Computed values

When CeO (Fm-3m) is measured, the density is 7.9 g/cm³. According to r2SCAN meta-GGA, CeO (Fm-3m) has a density of 8.45 g/cm³ and a cohesive energy of 6.47 eV/atom.
At the r2SCAN meta-GGA level, UTa2C2 (#164) shows a calculated band gap of 0.0 eV.